TiNbN2 [P63/mmc], (10-13) slab | DFT (PBEsol) | work function φ 3.31 eV
CoGaAs [F-43m], spin-orbit: if heavy | r2SCAN meta-GGA | minimum over directions of the phonon-limited resistivity ρ at room temperature (r2SCAN, with SOC correction if any) 26.88 μΩ·cm | maximum-to-minimum directional resistivity ratio from r2SCAN with any spin-orbit coupling correction 1.00 | r2SCAN Ziman electron-phonon resistivity at 77 K, SOC-corrected where applicable 4.61 μΩ·cm | d ln ρe-ph/dT at room temperature (r2SCAN, SOC-corrected where applicable) 0.357 % per K | r2SCAN Drude scattering time τ of electrons at room temperature, including any SOC correction 7.0 fs | plasma frequency (r2SCAN, with any SOC correction) 5.10 eV